With HSE06+D3(BJ), we obtain for a V_Se⁰ center (site 3 of 3) in ordered TaWS₂.₅Se₁.₅ (P3m1, no. 156) (36-atom host supercell) a near-Fermi-level density of states (DOS, window half-width ≈ 0.4 eV) of 0.219 states/eV per atom.
Calculations on a Ga_Ge center in Ba₂Mg₆Ge₃ (P31m, no. 157) (1 in every 9 substituted) with r2SCAN yield a near-Fermi-level density of states (DOS, window half-width ≈ 0.4 eV) of 0.363 states/eV per atom.
With HSE06, we obtain for a Pd_Ge⁰ center in Ca₃PdIn₃Ge₂ (P31m, no. 157) (27-atom host supercell) a near-Fermi-level density of states (DOS, window half-width ≈ 0.4 eV) of 0.282 states/eV per atom.
Calculations on Zr₅ZnSb₃ (P6₃/mcm, no. 193) with PBEsol yield a near-Fermi-level density of states (DOS, window half-width ≈ 0.4 eV) of 0.521 states/eV per atom.
Calculations on an Oᵢ⁰ center in Zr₈CN₇ (P4/mmm, no. 123) (32-atom host supercell) with HSE06 yield a near-Fermi-level density of states (DOS, window half-width ≈ 0.4 eV) of 0.221 states/eV per atom.
With optB86b-vdW, we obtain for P substituting for N in Cr3CN (Cmcm) (1 in 6) a near-Fermi-level density of states (DOS, window half-width ≈ 0.4 eV) of 0.891 states/eV per atom.
With AM05, we obtain for MgNi₂P₂ (I4/mmm, no. 139) a near-Fermi-level density of states (DOS, window half-width ≈ 0.4 eV) of 0.433 states/eV per atom.
With PBEsol, we obtain for ZrHf₄Co (P4/mmm, no. 123) a near-Fermi-level density of states (DOS, window half-width ≈ 0.4 eV) of 1.146 states/eV per atom.
Calculations on HfU₃N₄ (Pm-3m, no. 221) with HISS yield a near-Fermi-level density of states (DOS, window half-width ≈ 0.4 eV) of 0.344 states/eV per atom, a spin polarization around the Fermi energy of 3.09 % and a largest on-site spin moment of 1.809 μ_B.
With vdW-DF-cx, we obtain for Ba₂Au₃Ga₄Ge (P-4m2, no. 115) a near-Fermi-level density of states (DOS, window half-width ≈ 0.4 eV) of 0.487 states/eV per atom.
With r2SCAN, we obtain for SnNi2Se3 (P-3m1) a near-Fermi-level density of states (DOS, window half-width ≈ 0.4 eV) of 0.539 states/eV per atom, an isotropic shear modulus μ (Hill approximation) of 27.60 GPa, a VRH-averaged elastic modulus E of 72.23 GPa, an elastic constant C11 of 116.6 GPa, an elastic constant C12 of 50.94 GPa and an elastic constant C13 of 44.17 GPa.
With HSE06, we obtain for Ca₂Rh₃PtSn₄ (P-4m2, no. 115) a near-Fermi-level density of states (DOS, window half-width ≈ 0.4 eV) of 0.447 states/eV per atom.